Computed values

With CCSD(T)//ωB97X-D3(BJ), we obtain for gaseous NbF2Cl (name: chlorodifluoroniobium) (remark: not checked against measurements) an IP_vert of 8.59 eV, a first adiabatic ionization energy of 8.33 eV and a vertical electron affinity of 1.21 eV.

Calculations on gaseous GeO(OH) (name: hydroxooxogermanium) with r²SCAN-D4//ωB97X-D3(BJ) (remark: not checked against measurements) yield an IP_vert of 10.50 eV, a first adiabatic ionization energy of 9.45 eV, a vertical electron affinity of 2.57 eV, an adiabatic electron affinity (AEA) of 2.80 eV and a negative-ion vertical detachment energy of 2.93 eV.

Calculations on gaseous OSiMe3 (name: trimethylsiloxyl radical) with r²SCAN-D4//ωB97X-D3(BJ) (remark: not checked against measurements) yield an IP_vert of 9.59 eV, an AIE (cation rearranges) of 6.14 eV, a vertical electron affinity of 2.20 eV and a negative-ion vertical detachment energy of 3.12 eV.

Calculations on gaseous BCl2(OtBu) (name: (tert-butoxy)dichloroborane) with B2GP-PLYP-D3(BJ)//ωB97X-D3(BJ) (remark: not checked against measurements) yield an IP_vert of 10.81 eV and a first adiabatic ionization energy of 10.11 eV.

With r²SCAN-D4//ωB97X-D3(BJ), we obtain for gaseous NbI5 (name: niobium pentaiodide) (remark: not checked against measurements; includes a large, rough spin-orbit shift) an IP_vert of 8.19 eV.

Calculations on gaseous TaCl2(NH2) (name: amidodichlorotantalum) with PBE0-D3(BJ)//ωB97X-D3(BJ) (remark: not checked against measurements; a ground state's spin is unsure) yield an IP_vert of 7.40 eV, a first adiabatic ionization energy of 6.86 eV, a vertical electron affinity of 0.75 eV, an adiabatic electron affinity (AEA) of 0.81 eV and a negative-ion vertical detachment energy of 0.96 eV.

With CCSD(T)//ωB97X-D3(BJ), we obtain for gaseous AsEt3 (name: triethylarsine) an IP_vert of 8.37 eV and a first adiabatic ionization energy of 7.71 eV.

Calculations on gaseous B(SiMe3)Cl2 (name: dichloro(trimethylsilyl)borane) with ωB97M-V//ωB97X-D3(BJ) (remark: not checked against measurements) yield an IP_vert of 9.70 eV, a first adiabatic ionization energy of 8.80 eV, a vertical electron affinity of 0.12 eV, an adiabatic electron affinity (AEA) of 0.54 eV and a negative-ion vertical detachment energy of 1.07 eV.

Calculations on gaseous GaHMe (name: hydrido(methyl)gallium) with PBE0-D3(BJ)//ωB97X-D3(BJ) (remark: not checked against measurements) yield an IP_vert of 7.47 eV, a first adiabatic ionization energy of 6.43 eV, a vertical electron affinity of 0.52 eV, an adiabatic electron affinity (AEA) of 0.95 eV and a negative-ion vertical detachment energy of 1.26 eV.

Calculations on gaseous Cu(OAc)2 (name: bis(acetato)copper) with ωB97M-V//ωB97X-D3(BJ) (remark: not checked against measurements; far from the other functionals; spin-contaminated) yield an IP_vert of 9.82 eV.

With r²SCAN-D4//ωB97X-D3(BJ), we obtain for gaseous PO2Br (name: bromodioxophosphorus) (remark: not checked against measurements) an IP_vert of 11.44 eV, a first adiabatic ionization energy of 11.42 eV, a vertical electron affinity of 0.86 eV, an adiabatic electron affinity (AEA) of 2.38 eV and a negative-ion vertical detachment energy of 3.49 eV.

With B2GP-PLYP-D3(BJ)//ωB97X-D3(BJ), we obtain for gaseous GeH2F (name: fluorogermyl radical) (remark: not checked against measurements) an IP_vert of 9.29 eV, a first adiabatic ionization energy of 8.21 eV, a vertical electron affinity of 1.28 eV, an adiabatic electron affinity (AEA) of 1.96 eV and a negative-ion vertical detachment energy of 2.51 eV.

With CCSD(T)//ωB97X-D3(BJ), we obtain for gaseous IrH3 (name: iridium trihydride) (remark: not checked against measurements; includes a large, rough spin-orbit shift) an IP_vert of 9.03 eV.

Calculations on gaseous c-C3F6 (name: hexafluorocyclopropane) with CCSD(T)//ωB97X-D3(BJ) yield an IP_vert of 12.36 eV and an adiabatic electron affinity (AEA) of 0.14 eV.

With B2GP-PLYP-D3(BJ)//ωB97X-D3(BJ), we obtain for gaseous ZrCl2(NH2)2 (name: diamidodichlorozirconium) (remark: not checked against measurements) an IP_vert of 9.86 eV, a first adiabatic ionization energy of 9.12 eV, an adiabatic electron affinity (AEA) of 0.41 eV and a negative-ion vertical detachment energy of 0.99 eV.

With CCSD(T)//ωB97X-D3(BJ), we obtain for gaseous HSCH2CH2SH (name: 1,2-ethanedithiol) an IP_vert of 9.40 eV and a first adiabatic ionization energy of 8.65 eV.